DFT results

Calculations on a (10-12)-oriented trigonal Cd1 S1 Se1 Zn1 surface (space group P3m1) (outermost layer a half-occupied layer of S, subsurface Zn, from the bulk band edges) with r²SCAN yield a valence band maximum below the vacuum level of 6.63 eV. Calculations on a Se self-interstitial in tetragonal Ag1 Al2 Cu1 Se4 (space group I-42m) (growth conditions giving the lowest defect formation energy) with r2SCAN with HSE06 band edges yield a formation energy (charge +1, Fermi level at VBM) of 1.31 eV, a formation energy (charge 0, Fermi level at VBM) of 1.80 eV, a formation energy (charge -1, Fermi level at VBM) of 3.41 eV and a formation energy (charge -2, Fermi level at VBM) of 5.14 eV. Calculations on a (112)-oriented tetragonal Cu1 La2 Pt4 Si3 surface (space group P-4m2) (outermost layer PtSi, subsurface La2Pt2CuSi) with r²SCAN yield a surface energy of 1.17 J m-2. With r2SCAN with HSE06 band edges, we obtain for a Mg atom occupying a Na lattice site in burpalite (Na2CaZrSi2O7F2) (Wyckoff position 4e (0.11, 0.07, 0.12), at the chemical potential limit most favorable to the defect) a formation energy (charge +1, Fermi level at VBM) of -4.16 eV, a formation energy (charge 0, Fermi level at VBM) of 1.75 eV and a formation energy (charge -1, Fermi level at VBM) of 9.44 eV. Calculations on a Li atom occupying a Zn lattice site in rhombohedral Ga1 In1 O6 Zn3 (space group R3m) (position 3a, x/a = 0, y/b = 0, z/c = 0.12) with r2SCAN with HSE06 band edges yield a zero-phonon line energy E_ZPL for capture of an electron by the defect with charge 0 of 2.15 eV, a relaxation energy for electron capture in charge state 0 of 0.81 eV, a mean energy of the phonons coupled to electron capture by a center of charge 0 of 47 meV, a lower bound on the electron–phonon coupling strength (Huang–Rhys S) for electron capture at defect charge 0 of 17.5, a classical ΔEb for nonradiative electron capture at charge 0 of 0.55 eV and a vertical emission energy for radiative electron capture by the 0 state of 1.33 eV. Calculations on a (0001)-oriented rhombohedral Ho1 Rb1 Se2 surface (space group R-3m) (outermost layer a half-occupied layer of Rb, subsurface Se) with r2SCAN+rVV10 (remark: The ionisation energy lies outside the usual range, so it may be wrong) yield an out-of-plane displacement of outer rubidium atoms (positive away from the slab centre) of -0.33 Å. With r2SCAN+U, we obtain for the (001) surface of Ba2Mn(PO4)2 (space group P21/c) (ending in O over Ba and PO2) an out-of-plane displacement of outer oxygen atoms (positive away from the slab centre) of 0.03 Å. Calculations on Ni at infinite dilution in cubic antiperovskite manganese copper nitride with r²SCAN (remark: it replaces Cu; with a chemical potential of 0.0 eV for the replaced atom) yield an enthalpy of dissolution of the solute from its elemental form of -0.20 eV. With r2SCAN+rVV10 with HSE06 band edges, we obtain for a vanadium atom occupying an In lattice site in orthorhombic Bi1 In1 S3 (space group Pnma) (growth conditions giving the lowest defect formation energy) a formation energy (charge +2, Fermi level at VBM) of -0.94 eV, a formation energy (charge +1, Fermi level at VBM) of -0.28 eV, a formation energy (charge 0, Fermi level at VBM) of 0.52 eV and a formation energy (charge -1, Fermi level at VBM) of 2.16 eV. Calculations on orthorhombic Pd1 Pt1 Sr6 (space group Amm2) with r2SCAN+rVV10 yield an E_exf of 50.1 meV/Å^2, an E_exf of 272 meV atom⁻¹, a single-layer electronic density of states at the Fermi energy of 0.70 per eV per atom, a vacuum potential jump across the isolated layer of 0.01 eV and an overall nucleus-to-nucleus thickness of the 2D sheet of 4.54 Å. With r²SCAN, we obtain for a (001)-oriented tetragonal Bi1 O2 Pr2 surface (space group I4/mmm) (outermost layer Pr, subsurface 2 O and, on the other side, outermost layer Bi, subsurface Pr) an average surface energy of the two slab faces of 1.23 J m-2 and a mean tensile surface stress τ (in-plane average) of -0.6 N/m. Calculations on the (1-21) surface of Co13Ir2 (space group P-1) (ending in Co13Ir2 over Co13Ir2) with r²SCAN yield an out-of-plane displacement of outer cobalt atoms (positive away from the slab centre) of -0.08 Å and an out-of-plane displacement of outer iridium atoms (positive away from the slab centre) of 0.00 Å. With r2SCAN+rVV10, we obtain for a (001)-oriented monoclinic N1 Sb1 Zn1 surface (space group Cm) (outermost layer N, subsurface N and Sb and, on the other side, outermost layer Sb, subsurface Zn, Zn, Sb and N) a mean tensile surface stress τ (in-plane average) of 0.1 N/m. With r2SCAN with HSE06 band edges, we obtain for an Al atom occupying a Zn lattice site in monoclinic F5 Rh1 Zn1 (space group C2/c) (remark: further charges may be stable) a transition level ε(+/0) measured from the VBM of 1.98 eV and a transition level ε(+/0) measured down from the CBM of 1.25 eV. With r2SCAN on a learned potential's paths, we obtain for F migration by the interstitial mechanism in rhombohedral YOF (space group R-3m) (charge: -1, path: the easiest that leads in all three directions) a migration barrier Em for 3D percolation of 1.40 eV. Calculations on a (101)-oriented orthorhombic O3 V1 Zn1 surface (space group Cmcm) (outermost layer O3 V1 Zn1, subsurface O3 V1 Zn1) with r2SCAN+U yield a position of filled surface states above the valence band edge of 0.12 eV, an energy separation of unfilled surface states below the conduction-band bottom of 0.39 eV and a half the trace of the surface stress tensor (tensile positive) of 1.7 N/m. With r²SCAN, we obtain for a (001)-oriented triclinic Cu1 O8 V3 surface (space group P-1) (outermost layer O, subsurface O and V, from the bulk band edges) a CBM depth below vacuum of 6.93 eV. Calculations on a (001)-oriented orthorhombic Ag4 Sb4 Sr3 surface (space group Immm) (outermost layer a half-occupied layer of Sr, subsurface 2 Ag) with r2SCAN+rVV10 yield a workfunction of 2.84 eV. Calculations on NaCrP2Se6 (space group C2) with r2SCAN+rVV10 yield a magnetic moment per atom of 0.30 μB/atom. Calculations on a statistically disordered mixed crystal of Cu2ZnSiSe1.5S2.5 (space group Pmn2_1) with HSE yield a calculated band-gap energy (incl. SOC) of 2.26 eV and a calculated bowing constant of the band gap of 0.14 eV. With r2SCAN with HSE06 band edges, we obtain for the N vacancy in orthorhombic Ba5 N6 Si2 (space group P2_12_12_1) (4a position, fractional coordinates 0.16, 0.74, 0.71, equilibrated with the crystal's decomposition phases) (remark: further charges may be stable) a defect formation energy E^f for a mid-gap Fermi level of 1.72 eV. Calculations on hexagonal Co1 Nb3 S6 (space group P6_322) with r²SCAN yield a volume per atom of 17.5 Å^3/atom. Calculations on a (10-10)-oriented langasite-type La3Ga5SnO14 surface (outermost layer O, subsurface GaO, from the bulk band edges) with HSE yield a CBM depth below vacuum of 2.57 eV. Calculations on the (100) surface of Eu5Pb3 (space group I4/mcm) (ending in Eu over Pb) with r²SCAN yield an out-of-plane displacement of outer europium atoms (positive away from the slab centre) of -0.10 Å.